Simulation summary

formula, symmetry, case, method, remark, IP [eV]
Ge2Si, Pmn21, "(100) surface, 7.8 Å film, hydrogen-capped", hybrid DFT (HSE06), -, 4.95
WSSe, -, 2D form, DFT (r2SCAN), doubtful, 5.27
InAl2BSb4, R3m, "(11-20) surface, 4.2 Å film", DFT-PBE, -, 4.97
NaBiS2, R-3m, "(11-20) surface, 8.1 Å film", DFT-PBE, -, 4.77
GeSiN2O (100) surface, "P2_1, No. 4", 14.5 Å thick, PBE0@PBE, -, 8.14
cubic CsO4Cl, F-43m, "(001) surface, 4.0 Å film", PBE0@PBE, -, 8.57
Li2AgCl3, Immm, "(010) surface, 5.2 Å film", DFT-PBEsol, -, 6.00
In3PAs2 (100) surface, "C2, No. 5", 12.6 Å thick, SCAN, -, 5.13
Ba2OS (11-20) surface, "R-3m, No. 166", 8.3 Å thick, DFT-PBEsol, -, 3.82
AlInO3 (10-10) surface, "P6_3/mmc, No. 194", 11.3 Å thick, DFT-PBEsol, -, 5.63
Al3GaP4 (010) surface, "Cm, No. 8", 9.6 Å thick, DFT-PBE, -, 5.72
Y2HfGeO7, Cm, "(010) surface, 9.3 Å film", TPSS, -, 5.74